Computed values

| Formula | Symmetry | System | Theory | Remark | Result | experiment |
|---|---|---|---|---|---|---|
| Zr2NiIn | #123 | - | PBEsol | - | density ρ 8.002 g/cm^3; avg. NN distance r_NN 2.818 Å; unit-cell edge length a 3.043 Å; c 7.975 Å; mean bond length between the Ni site and its 8 nearest neighbours 2.743 Å | - |
| BaPdSnSi2 | #107 | - | PET-OMAD-S (machine-learned potential) | - | elastic stiffness constant C44 41.60 GPa; Voigt-Reuss-Hill Poisson ratio ν_VRH 0.296; polycrystalline P-wave velocity 4.347 km s⁻¹; S-wave velocity of the polycrystalline material 2.341 km s⁻¹; Θ_D (elastic) 278.3 K | - |
| ScZrRuFe | #216 | -0.75% (001) biaxial strain | r2SCAN | - | density ρ 7.654 g/cm^3; avg. NN distance r_NN 2.744 Å; distance from scandium to the closest atom in its first coordination shell 2.744 Å; distance from Sc to its farthest first-shell neighbor 2.744 Å; perpendicular strain ε_⊥ along the (001) normal 0.433 % | - |
| HfPtAg2 | #139 | at the lattice parameters of HfPtPd2 | r2SCAN | - | in-plane ρλ product 11.48 10⁻¹⁶ Ω m²; ρ_0λ along c 40.26 10⁻¹⁶ Ω m² | - |
| SnNb4Ge5 | #160 | - | r2SCAN | - | mean atomic volume 19.4 Å³/atom | - |
| Au2ZnSiS4 | #31 | - | PBEsol | - | mean clamped-ion dielectric constant 8.507; long-wavelength refractive index n_∞ averaged over polarisation directions 2.917 | - |
| NiAs-type NbS | #194 | - | BLYP | without LO-TO splitting | highest-frequency Γ mode without LO–TO splitting 347 1/cm | - |
| MgZnPb2Br8 | C2/m | - | B1WC | - | calculated band gap E_g 3.57 eV | - |
| Sc3InAl2N6 | #164 | - | PBEsol | - | bulk modulus K 219 GPa | - |
| Ga6As5Sb | #156 | - | HSE06 | - | calculated band gap E_g 0.42 eV | - |
| Ti3HfIn2 | P4/mmm | - | PET-MAD-S 1.6 (machine-learned potential) | - | ΔE_f -0.14 eV per atom | - |
| InSeI | #12 | - | vdW-DF3-opt1 | doubtful: it relaxed to a cell whose proportions differ from the given one's by over 8% | directional harmonic mean hole mass ⟨1/m_h*⟩⁻¹ 0.384 m_e | - |
| TlAgSe | P4/nmm | - | HSE06 | - | density ρ 8.079 g/cm^3; avg. NN distance r_NN 2.948 Å; unit-cell edge length a 4.367 Å; c 8.432 Å; mean bond length between the Tl site and its 9 nearest neighbours 3.469 Å | TlAgSe (TiNiSi type, Pnma): density 8.93 g/cm³ (X-ray diffraction) |
| Zr3CN2 | #71 | - | PET-OMat-S (machine-learned potential) | - | bulk modulus K 233 GPa | - |
| TiVMoSnS8 | P2/m | - | LDA | - | total magnetic moment per atom 0.09 μB/atom | - |
| Ir2RhZn | #119 | - | PBEsol+DMFT | - | calculated band gap E_g 0.00 eV | - |
| Ni2PtAg3Bi6 | #148 | +0.5% (0001) biaxial strain | PET-OMAD-S (machine-learned potential) | - | wavenumber of the lowest-lying optical phonon at the Brillouin zone centre (negative if imaginary) 49.45 1/cm | - |
| Mg3ZnO4 | #221 | - | PBEsol+U | - | calculated E_g^dir 3.393 eV | - |
| Ir3Ga2Al | P4/mmm | - | HSE06 | - | calculated band gap E_g 0.00 eV | - |
| Mg2SnSiAs4 | #82 | - | r2SCAN | without LO-TO splitting | highest-frequency Γ mode without LO–TO splitting 379 1/cm | - |
| NaLiCdSiS2Se2 | #1 | - | r2SCAN+D3(BJ) | doubtful | directional harmonic mean hole mass ⟨1/m_h*⟩⁻¹ 1.224 m_e | - |
| InCuHfSe3 | Cmcm | - | r2SCAN-L | doubtful: it includes the strain energy of another functional's geometry | ΔE_f -0.88 eV per atom | - |
| NaBeAs | #187 | at the lattice parameters of NaBeP | ωB97X | - | calculated E_g^dir 6.255 eV | - |
| Tl4Bi | P-3m1 | - | PBEsol | without LO-TO splitting | highest-frequency Γ mode without LO–TO splitting 82 1/cm | - |